Simulation summary

Pt4Ir4W3Ta (space group No. 12), (001) surface | DFT (r2SCAN) | surface energy: 2.44 J m⁻²
Al6Cd2Te11 (space group No. 4) | the study of doping limits (r2SCAN+rVV10, against HSE06's band edges) | p-type dopability limit above the valence band edge: 0.87 eV | n-type doping limit below the conduction band minimum: 1.03 eV | lower of the two doping limits, each measured into the gap from its band edge: 0.87 eV
HfGe2MoTe3O2F16 (space group No. 1) | r2SCAN+rVV10 | magnetic moment per atom: 0.00 Bohr magnetons per atom
ScLa3O6 (space group No. 148) | G0W0 from r2SCAN | theoretical E_g^QP (G₀W₀): 6.51 eV
Sc7N9 (space group No. 123) | DFT (r2SCAN) | crystal density: 3.76 g/cm3 | cohesion energy: 6.28 eV atom⁻¹
Mo3YO11 (space group No. 4) | r2SCAN+U | crystal density: 4.24 g/cm3 | energy above the convex hull of competing phases: 131 meV per atom
Sc3CsO5 (space group No. 12), (100) surface | r2SCAN+rVV10 | valence band maximum below the vacuum level: 4.27 eV
Ti2YCeBa2N6 (space group No. 9) | hybrid DFT (HSE06) | theoretical band gap: 2.07 eV
ZrSc4N4 (space group No. 12) | DFT (r2SCAN) | shear modulus: 128 GPa | E-modulus: 310 GPa
ZnHg2TeSe2 (space group No. 119) | r2SCAN+rVV10 | formation enthalpy: -0.37 eV atom⁻¹
Ga4BN5 (space group P-4m2) | DD-r2SCANH with spin-orbit coupling | excess of the smallest direct bandgap over the fundamental bandgap at the DD-r2SCANH level: 0.25 eV
Ru4SrCsGe2As2 (space group No. 123), (001) surface | DFT (r2SCAN) | surface energy: 0.32 J m⁻²
WZr15O9N16 (space group No. 146) | DFT (r2SCAN) | bulk elastic modulus: 196 GPa
Sn3Zn3As2P4 (space group No. 122) | DFT (r2SCAN) | clamped-ion permittivity ε_∞ computed with the r2SCAN functional: 11.34
HfPo2 (space group No. 164) | r2SCAN+D4 | bulk elastic modulus: 23 GPa
Bi3La2Ba2 (space group No. 166) | DFT (r2SCAN) (remark: the magnetic order is undecided) | maximum local moment m_max: 0.05 μ_B | magnetisation μ_0M: 0.04 T
Pd2BaSi2 (space group No. 129) | DFT (r2SCAN) | theoretical band gap: 0.00 eV
IrAl2 (space group I4/mmm) | DFT (r2SCAN) | crystal density: 9.63 g/cm3 | energy above the convex hull of competing phases: 121 meV per atom | cohesion energy: 5.53 eV atom⁻¹ | Fermi-level density of states: 0.29 per eV per atom
γ′-Co3Nb | DFT (r2SCAN) | energy above the convex hull of competing phases: 61 meV per atom | Fermi-level density of states: 0.67 per eV per atom
Au7Zn (space group I4/mmm), (114) surface, slab: large | DFT (r2SCAN) | DFT-r2SCAN adsorption energy of atomic hydrogen: 0.14 eV | DFT-r2SCAN adsorption energy of atomic oxygen: 1.34 eV | E_ads(H) − E_ads(O) (r2SCAN): -1.19 eV
ScWMo2 (space group P4/nmm) | DFT (r2SCAN) | formation enthalpy: 0.02 eV atom⁻¹
WLiCsO4 (space group No. 9) | DFT (r2SCAN) | self-trapping energy of the electron polaron: 0.97 eV | energy of the self-trapped electron level below the conduction band edge: 2.61 eV | W-centered electron polaron level depth: 2.61 eV
HfZrNi2 (space group Amm2) | DFT (r2SCAN) | magnetic moment per atom: 0.00 Bohr magnetons per atom
HgMnTe3O12 (space group P21/c) | r2SCAN+U | formation enthalpy: -1.12 eV atom⁻¹
Ir2KB2 (space group No. 139) | r2SCAN+rVV10 | formation enthalpy: -0.28 eV atom⁻¹
AlSi2B4O6N4H (space group No. 2) | G0W0 from r2SCAN, before the exciton | theoretical QP gap E_g (G₀W₀, no e–h interaction): 6.28 eV
BiCa3I3 (space group No. 214) | r2SCAN+rVV10 | bulk elastic modulus: 22 GPa
BaGeSi5N8 (space group No. 8), B substitutional on Si | r2SCAN, against HSE06's band edges | donor ionization energy: 3.56 eV | acceptor ionization energy ΔE_A from the valence band edge: 1.63 eV | depth of the deepest CTL from the closest band edge: 1.63 eV
HfHg (space group P4/nmm) | DFT (r2SCAN) | magnetic moment per atom: 0.00 Bohr magnetons per atom
Mo3Y2Sr3O6N6 (space group No. 206), (110) surface | DFT (r2SCAN) | surface energy: 1.25 J m⁻²
FeLa2LiO6 (space group No. 121) | r2SCAN+U | crystal density: 5.03 g/cm3 | energy above the convex hull of competing phases: 246 meV per atom
MnV4O20As3 (space group No. 81) | r2SCAN+rVV10 | shear modulus: 44 GPa | E-modulus: 103 GPa